Computed values

Within r2SCAN ΔSCF on r2SCAN+rVV10 geometries, a surface Si atom (bonded to 3 N, and to C of the adsorbate; 0.2 Å below the adsorbate-free surface's top heavy atom; one of 2 alike) beside reacted AlMe2(OiPr) (split into Al (on N), 2 × CH3 (on Si) and C3H7O (on Si)) on pristine β-Si$_{3}$N$_{4}$(0001) (adsorption density 0.67 nm⁻²) (remark: its lab check passed, but had no case like this; the surface is metastable, as it has a lower form; other products may be lower) is found to have a BE(Si 2p3/2) relative to E$_{vac}$ of the surface prior to adsorption (single-line experimental calibration) of 106.93 eV, a Si 2p3/2 BE shift from the substrate signal of 0.12 eV, an initial-state Si 2p3/2 chemical shift referenced to the substrate signal of 0.07 eV and a final-state term of ΔE$_{B}$(Si 2p3/2) relative to the substrate peak of 0.05 eV.
Within PBEsol ΔSCF on r2SCAN+rVV10 geometries, a Si atom (in C4H13N2O3Si; bonded to O and 2 N, and to O of the surface) of the adsorbed product of the step O-SiH(NMe2)2* + O3 → O-Si(NMe2)2(OOOH)* (earlier: SiH(NMe2)3 binds at O-H and loses NMe2 as HNMe2) on α-cristobalite SiO$_{2}$(101) surface with 4.9 single silanol groups per nm² (adsorption density 0.61 nm⁻²) (remark: its lab check passed, but had no case like this; the product may have lower forms) is found to have a BE(Si 2p3/2) relative to E$_{vac}$ of the surface prior to adsorption (single-line experimental calibration) of 107.59 eV and a Si 2p3/2 BE shift from the substrate signal of -0.82 eV.
Within PBEsol ΔSCF on r2SCAN+rVV10 geometries, a surface Si atom (bonded to 3 Co and Si, and to Ni of the adsorbate; 0.1 Å above the adsorbate-free surface's top heavy atom) beside intact adsorbed NiCp2 on adsorbate-free CoSi$_{2}$(111) cut to expose an intact Si-Co-Si sandwich layer (adsorption density 0.91 nm⁻²) (remark: its lab check passed, but had no case like this; partly dissociated, with a bond stretched by over 18%) is found to have a Si 2p3/2 core-level binding energy relative to E$_{F}$ (calibrated against one experimental peak) of 99.12 eV and a Si 2p3/2 BE shift from the substrate signal of -0.46 eV.
Within PBEsol ΔSCF on r2SCAN+rVV10 geometries, a surface Si atom (bonded to 2 Si, and to O of the adsorbate; 0.3 Å below the adsorbate-free surface's top heavy atom; one of 2 alike) beside reacted RuO4 (inserted into a surface Si-Si bond) on pristine p(2×2)-reconstructed Si(100) with buckled dimers (adsorption density 0.85 nm⁻²) (remark: its lab check passed, but had no case like this; other products may be lower) is found to have a BE(Si 2p3/2) relative to E$_{vac}$ of the surface prior to adsorption (single-line experimental calibration) of 105.01 eV and a Si 2p3/2 BE shift from the substrate signal of 0.67 eV.
A surface Si atom (bonded to 2 Si and Ge, and to O of the adsorbate; 3.5 Å below the adsorbate-free surface's top heavy atom) beside reacted H2O2 (split into 2 × OH (on Si)) on Cl-terminated Si$_{0.5}$Ge$_{0.5}$(100)-(2×1) (one Cl per dimer atom) (adsorption density 0.82 nm⁻²) was studied in r2SCAN ΔSCF on r2SCAN+rVV10 geometries (remark: one random arrangement of the alloy; other products may be lower), where its BE(Si 2p3/2) relative to E$_{vac}$ of the surface prior to adsorption (single-line experimental calibration) equals 106.14 eV, its Si 2p3/2 BE shift from the substrate signal equals 0.83 eV, its initial-state Si 2p3/2 chemical shift referenced to the substrate signal equals 0.50 eV and its final-state term of ΔE$_{B}$(Si 2p3/2) relative to the substrate peak equals 0.33 eV.
Within PBEsol ΔSCF on r2SCAN+rVV10 geometries, a Si atom (bonded to 4 Cl, and to 2 O of the surface) of intact adsorbed SiCl4 on hydroxylated monoclinic ZrO2(-111), with 4.5 bridging OH per nm² (coverage 0.75 per nm²) (remark: its lab check passed, but had no case like this; partly dissociated, with a bond stretched by over 18%; a bond of the surface opens) is found to have a BE(Si 2p3/2) relative to E$_{vac}$ of the surface prior to adsorption (single-line experimental calibration) of 107.53 eV.
A Si atom (bonded to 3 H and Si) of intact adsorbed Si2H6 on adsorbate-free cubic-phase TaN(100) with structural distortion (adsorption density 0.65 nm⁻²) was studied in PBEsol ΔSCF on r2SCAN+rVV10 geometries (remark: its lab check passed, but had no case like this; the thin slab distorts; the surface is metastable, as it has a lower form; the slab is probably too thin, so it may be 0.4 eV off; at best metastable, as a reacted form is lower), where its Si 2p3/2 core-level binding energy relative to E$_{F}$ (calibrated against one experimental peak) equals 100.62 eV.
A surface Si atom (bonded to 4 Ni and Si, and to N of the adsorbate; 0.1 Å above the adsorbate-free surface's top heavy atom; one of 2 alike) beside intact adsorbed Hf(NMe2)4 on bare NiSi(010), in the setting Pnma, whose b is the shortest axis (coverage 0.44 per nm²) was studied in PBEsol ΔSCF on r2SCAN+rVV10 geometries (remark: its lab check passed, but had no case like this; the thin slab distorts; the surface is metastable, as it has a lower form; partly dissociated, with a bond stretched by over 18%), where its Si 2p3/2 core-level binding energy relative to E$_{F}$ (calibrated against one experimental peak) equals 99.85 eV and its Si 2p3/2 BE shift from the substrate signal equals 0.09 eV.